Simulation summary

ordered In0.125Al0.875N (No. 8), Pt on the In site (PtIn), ordered alloy by DFT-r2SCAN (remark: this charge state isn't settled) → r_min(Pt–N), charge state q = +1 2.02 Å, off-center displacement of Pt (charge state +1) 0.06 Å